compound & space group & theory & result \\
\hline
CaPbF$_{6}$ & R-3, rhombohedral & r²SCAN & formation energy -2.91 eV per atom \\
Ca$_{2}$CrO$_{3}$ & Immm, orthorhombic & r²SCAN & largest atomic moment 2.59 μB; magnetisation 0.00 T; lead of parallel spins over the best other order -354 meV per magnetic atom \\